Computed values

Q: What does r2SCAN+rVV10 give for a free-standing (001) slab of polar orthorhombic (Pca21) HfO₂ with 6 cation layers (polar axis c, 1×2 cell, with 2 × (OH⁻ added on the positive face and H⁺ added on the negative face), doped with 1 Y for Hf and 1 interstitial H per 52 Å² cell, dopants in the outermost cation layer at the polarization's positive face) (remark: not checked against measurements)?
A: The mean effective co-ordination number of yttrium is 4.8, the mean Y–ligand bond length is 2.241 angstrom, the average Bader charge of Y is 2.25 e, the shortest d(Y–H) is 4.76 angstrom and the mean bond-vector change far from the dopant atoms is 0.01 angstrom.